{"formula": "Li8Sb2Te", "sg": "Immm", "xc": "DFT-r2SCAN", "modulus of rigidity [GPa]": 25, "Young's modulus E [GPa]": 58}
{"formula": "ordered W0.25Mo0.75", "sg": "Fm-3m", "xc": "DFT-r2SCAN", "heat of formation [eV/atom]": 0.0}
{"formula": "BiNbO4", "sg": "Pnna", "xc": "DFT-r2SCAN", "bulk elastic modulus [GPa]": 88}
{"formula": "Gd3MoO7", "sg": "P212121", "xc": "r2SCAN+U", "modulus of rigidity [GPa]": 69, "Young's modulus E [GPa]": 175}
{"formula": "CaGeTe2", "sg": "Pm", "xc": "the RPA on a reaction (on r2SCAN's orbitals)", "ΔE_RPA for decomposition releasing Te(s) [eV per Te atom]": -0.15}
{"formula": "TiSnSb(011) slab", "sg": "Fddd", "xc": "DFT-r2SCAN", "work function [eV]": 4.3}
{"formula": "LiAu7Al2(110) slab", "sg": "I4/mmm", "xc": "DFT-r2SCAN", "γ_surf [J/m2]": 0.9}
{"formula": "Ca4SbAsO", "sg": "I4mm", "xc": "r2SCAN+rVV10", "theoretical electronic band gap [eV]": 1.5}
{"formula": "BiScO4", "sg": "P2/c", "xc": "DFT-HSE06", "theoretical minimum vertical gap between the valence and conduction bands [eV]": 2.61}
{"formula": "ZnPo", "sg": "F-43m", "xc": "DFT-HSE06", "theoretical minimum vertical gap between the valence and conduction bands [eV]": 0.54, "theoretical band gap with SOC [eV]": 0.00}
{"formula": "Sr3VO6", "sg": "P-1", "xc": "DFT-r2SCAN", "magnetization M [μB per atom]": 0.1}
{"formula": "Ca4Hf4O11", "sg": "Pm", "xc": "DFT-r2SCAN", "bulk elastic modulus [GPa]": 148}
{"formula": "wurtzite LiCl", "xc": "DFT-r2SCAN", "ΔE (rock salt − this phase) [meV/atom]": -1}
{"formula": "Ca2Ni7", "sg": "R-3m", "xc": "DFT-r2SCAN", "bulk elastic modulus [GPa]": 123}
{"formula": "Ba3P2Se8", "sg": "P21/c", "xc": "r2SCAN+rVV10", "modulus of rigidity [GPa]": 16, "Young's modulus E [GPa]": 41}
{"formula": "Cs3MnH5", "sg": "I4/mcm", "xc": "DFT-r2SCAN", "modulus of rigidity [GPa]": 8, "Young's modulus E [GPa]": 21}